r2SCAN+D3(BJ) gives zinc monosulfide (ZnS) (#186) (at 10 GPa) a one-third of the trace of the high-frequency dielectric tensor of 5.481, a directionally averaged long-wavelength refractive index of 2.341 and a linear birefringence (e-ray index minus o-ray index) of 0.004. Experimentally, ZnS (ZnS type) at ambient pressure has an electronic permittivity of 5.07. Experimentally, ZnS (phase not stated) at ambient pressure has a refractive index of 2.36 (Ag-activated scintillator). Experimentally, ZnS (wurtzite, P63mc) at ambient pressure has a size of the birefringence of 0.004 (single crystal, at 1400 nm).

r²SCAN predicts that hafnium titanium silicide (HfTiSi) (#129) (uniaxial [110] strain of +2.4%, laterally clamped) (remark: without LO-TO splitting) has a highest-frequency Γ mode without LO–TO splitting of 355 cm⁻¹.

GGA-PBEsol predicts that indium silicide (InSi5) (#123) (in the InAl5 lattice) has a bulk resistivity × MFP, c direction of 10.40 10⁻¹⁶ Ω m².

r²SCAN predicts that GaAl3N3As (#6) (under uniaxial strain of +0.8% in the [100] direction) has an average DOS within approximately ±0.2 eV of the Fermi level of 0.047 states/eV per atom, an energy relative to the unstrained structure of 0.666 meV/atom and a σ_uniaxial (tensile > 0) of 2.019 GPa.

r²SCAN gives silver orthothiophosphate (Ag3PS4) (#31) a softest optical mode frequency at q = 0 (negative if unstable) of 23.71 cm⁻¹.

GGA-PBEsol gives In4Al3P4Sb3 (#160) an elastic modulus C44 of 25.23 GPa, a Hill-averaged Poisson ratio of 0.292, an empirically predicted hardness HV of 4.326 GPa, a polycrystalline longitudinal sound velocity of 4.630 km/s, an aggregate shear-wave velocity VS of 2.510 km/s and a θD from the mean sound velocity of 278.5 K.

GW (G0W0 from HSE06) gives Ba2Ta2O7 (Imma) (+3.6% shear strain between [001] and [010]) a computed minimum direct band gap of 5.174 eV.

LDA predicts that Mo2Al3 intermetallic (#12) has an average DOS within approximately ±0.2 eV of the Fermi level of 0.668 states/eV per atom.